Calculated properties

Task: estimate the HSE06 on r²SCAN geometries result for an O atom (of a hydroxyl; neighbours Zn at 2.05 Å (which has 4 O), Zn at 2.09 Å (5 O), In at 2.28 Å (6 O); H at 0.971 Å; 0.97 Å from the defect) at interstitial H (charge +1; as a hydroxyl; nearest metals Zn at 2.3 Å, Zn at 2.3 Å, Zn at 2.5 Å, In at 2.6 Å and Ga at 2.9 Å) in amorphous InGaZnO4 (remark: such values missed their lab check; a learned potential made the glass).
Answer: oxygen-17 quadrupolar coupling C_Q -5.65 MHz and asymmetry η_Q of the quadrupole coupling tensor 0.22